DFT results

We ran DFT (PBEsol) on Ca2AuGa in Amm2, #38 and found that its bulk modulus B is 44 GPa.
When a neutral Zn vacancy (site 2 of 3) in Zn6S5Te in C2 (36-atom cell) is calculated with DFT (r2SCAN), the calculated widest DOS gap near the Fermi level EF is 2.306 eV and the calculated energy gap between occupied and unoccupied states is 0.000 eV.
When SnSb4Se7 in P2_1/m, #11 is calculated with hybrid DFT (HSE06), the calculated widest DOS gap near the Fermi level EF is 0.691 eV and the calculated energy gap between occupied and unoccupied states is 0.691 eV.
When an Au atom occupying a Zn lattice site (Au_Zn) (site 2 of 4) in HgZn2SeTe2 in P3m1, #156 (1 in 12) is calculated with DFT (r2SCAN), the a is 4.316 angstrom, the lattice parameter c is 21.38 angstrom, the ⟨d⟩ from the doped site to its 4 NNs is 2.704 angstrom and the change in cell volume per atom is 0.022 %.
When a (10-10)-oriented film of MgSc3In2 (about 9 Å thick ({211} on the underlying cubic axes)) is calculated with hybrid DFT (HSE06), the electron work function is 3.67 eV.
We ran HISS on AgZnGa(110) surface in I4mm, #107 (12.2 Å film) and found that its electron work function is 4.34 eV.
When V7Ru(100) surface in I4/mmm, #139 (4.2 Å film) is calculated with DFT (r2SCAN), the electron work function is 4.68 eV.
When VIrGa(10-10) surface in P-62m, #189 (6.2 Å film) is calculated with HISS, the calculated energy gap is 0.00 eV.
We ran hybrid DFT (HSE06) on HfZr3O in R-3m, #166 and found that its density of electronic states g(E) within roughly 0.4 eV on either side of the Fermi level is 0.579 states/eV per atom.
We ran DFT (r2SCAN) on a Cr atom occupying a Zr lattice site (Cr_Zr) in zircon-type ZrSiO4 (1 in 6) and found that its net spin magnetic moment per cell is 2 μB and its largest atomic spin magnetic moment is 2.088 μB.
We ran vdW-DF-C09 on a neutral O interstitial (O_i) in Sr2ScNbO6 in C2/m, #12 (30-atom cell, from the pure elements) (remark: doubtful: it includes the strain energy of another functional's geometry) and found that its energy of formation is 0.45 eV.
We ran TM on Pb substituting for Al (site 1 of 3) in AgAl5 in P-3m1 (1 in 20) (remark: doubtful: it includes the strain energy of another functional's geometry) and found that its substitution energy is 1.63 eV.